Computed values

crystal & case & method & remark & e²qQ/h of ⁴⁷Ti [MHz] \\
\hline
rutile (O$_2$Ti) & Ga replacing Ti next to an O vacancy, charge 0, spin 1/2, about C1 symmetry, nucleus: Ti with 6 O at 2.00 to 2.02 Å, with the most spin & PBEsol on HSE06 geometries & not checked against measurements; the defect's images may have set the spin's place & 14.7 \\